1. Fe$_{3}$Zn$_{2}$ [I4/mmm]: DFT-r2SCAN E$_{f}$ 0.04 eV per atom
2. LaScTe3 [Pnma]: DFT-HSE06 E$_{f}$ -1.63 eV per atom
3. Cd$_{3}$PdSr$_{4}$ [P4/mmm]: r2SCAN+rVV10 E$_{f}$ -0.36 eV per atom
4. ordered Mg$_{0.5}$Zn$_{0.5}$O [P3m1]: r2SCAN+rVV10 E$_{f}$ -2.28 eV per atom
5. VMn2Al5 [I4/mmm]: DFT-r2SCAN E$_{f}$ -0.30 eV per atom
6. Ba$_{3}$Fe$_{2}$O$_{6}$ [R$\bar{3}$c]: r2SCAN+U E$_{f}$ -2.44 eV per atom
7. AsRhS [P2$_{1}$3]: DFT-r2SCAN E$_{f}$ -0.74 eV per atom
8. orthorhombic BaNi$_{2}$P$_{4}$: DFT-r2SCAN E$_{f}$ -0.76 eV per atom
9. Ni24Cu12C [R-3], no spin: DFT-r2SCAN E$_{f}$ 0.07 eV per atom
10. stannite-type Cu$_{2}$GeHgTe$_{4}$: r2SCANh E$_{f}$ -0.19 eV per atom
11. Cu$_{2}$GeSe$_{4}$Tl$_{2}$ [Ibam]: r2SCAN+rVV10 E$_{f}$ -0.35 eV per atom
12. Sr3Nb4O12 [Im-3]: r2SCAN+rVV10 E$_{f}$ -3.18 eV per atom